1. Ca2Zn15Ga2 [R-3m], (11-20) surface: DFT (r2SCAN) surface energy γ 0.93 J m⁻²
2. orthorhombic TaCo2Te2 [Pnma, orthorhombic]: r2SCAN+rVV10 average volume per atom 19.8 Å^3/atom
3. trigonal Mg2SrAs2 [P-3m1, trigonal]: r2SCAN+rVV10 elongation ratio of the Wulff shape 1.08, flatness of the Wulff construction 1, area fraction of the dominant facet family in the Wulff shape 89 %, Wulff-averaged surface energy 0.69 J m⁻², ΔE_f (5 nm particle) -1.008 eV per atom, degree of sphericity of the equilibrium crystal habit 0.837
4. spinel CdY2Se4: QSGW with the vertex E_g (QSGW with vertex corrections) 2.24 eV, E_g^dir (QSGW + vertex) 2.24 eV
5. orthorhombic Ti2YO5 [Pmn21, orthorhombic]: r2SCAN+U maximum atomic magnetic moment μ_max 0.59 μB, saturation magnetisation μ_0M_s 0.00 T
6. monoclinic V2Zr2C3 [C2/m, monoclinic], dilute solid solution of phosphorus: DFT (r2SCAN) solution energy of P on the C site -0.41 eV, C-site substitutional solution enthalpy of P at solute saturation 2.21 eV, misfit volume of substitutional phosphorus on the carbon sublattice 9.1 Å³
7. tetragonal Hf3S2 [I4/mmm, tetragonal], (001) surface plane: r2SCAN+D4 workfunction 3.76 eV
8. hexagonal Ga3InTe4 [P63mc, hexagonal]: r2SCAN+rVV10 average volume per atom 31.7 Å^3/atom
9. tetragonal AlZnBS4 [I-4, tetragonal]: r2SCAN+rVV10 magnetic moment per atom 0.00 Bohr magnetons per atom
10. tetragonal ScLaSb [I4/mmm, tetragonal]: DFT (r2SCAN) maximum atomic magnetic moment μ_max 0.66 μB, saturation magnetisation μ_0M_s 0.24 T, absolute spin polarisation at the Fermi level 28 %, energy of the lowest non-ferromagnetic order relative to the ferromagnetic state 7 meV per magnetic atom
11. rhombohedral GaMg16Ba2 [R3m, rhombohedral]: DFT (r2SCAN) average volume per atom 26.1 Å^3/atom
12. monoclinic GaMnF5 [C2/c, monoclinic]: r2SCAN+rVV10 E_form -2.91 eV per atom
13. orthorhombic RuK2ONCl5 [Pnma, orthorhombic], neutral ruthenium monovacancy, μ_Ru at the Ru-rich limit: r2SCAN+rVV10 formation energy E_f 5.39 eV
14. CrB-type AlHf: DFT (r2SCAN) elongation ratio of the Wulff shape 1.02, flatness of the Wulff construction 1.03, area fraction of the dominant facet family in the Wulff shape 40 %, Wulff-averaged surface energy 1.93 J m⁻², ΔE_f (5 nm particle) -0.168 eV per atom, degree of sphericity of the equilibrium crystal habit 0.95
15. rhombohedral Ni7MgC32O32 [R3, rhombohedral], non-spin-polarized: r2SCAN+rVV10 computed energy band gap 0.27 eV
16. tetragonal In7Ir2Y [I4/mmm, tetragonal], (105) surface plane: r2SCAN+rVV10 surface energy γ 1.17 J m⁻²
17. tetragonal GaCuOS [P4/nmm, tetragonal]: DFT (r2SCAN) bulk modulus K 115 GPa
18. α-Zn3(PO4)2 [C2/c]: hybrid DFT (HSE06) E_form -2.08 eV per atom [experiment: Zn3(PO4)2 (phase not stated): formation enthalpy = -2892 kJ/mol (298 K)]
19. AgSn2Sb3 [Immm]: DFT (r2SCAN) G 23 GPa, Young's modulus of elasticity 61 GPa
20. cubic TiHg12Mg3S16 [I-43m, cubic]: hybrid DFT (HSE06) computed energy band gap 0.00 eV
21. monoclinic Ga3PdLa2 [Cm, monoclinic]: DFT (r2SCAN) E_form -0.80 eV per atom
22. rhombohedral Zn2TeSe [R3m, rhombohedral]: DFT (r2SCAN) hydrogenic donor binding energy 17.1 meV, orbit radius of a donor electron in the hydrogenic model 40.8 Å, static permittivity ε_s in the screened Coulomb potential of a point charge 10.3
23. orthorhombic IrTiO4 [Cmmm, orthorhombic]: DFT (r2SCAN) elongation ratio of the Wulff shape 1.14, flatness of the Wulff construction 1.421, area fraction of the dominant facet family in the Wulff shape 35 %, Wulff-averaged surface energy 1.39 J m⁻², ΔE_f (5 nm particle) -1.942 eV per atom, degree of sphericity of the equilibrium crystal habit 0.89
24. orthorhombic CdLaCsSe3 [Cmcm, orthorhombic]: r2SCAN+rVV10 G 15 GPa, Young's modulus of elasticity 36 GPa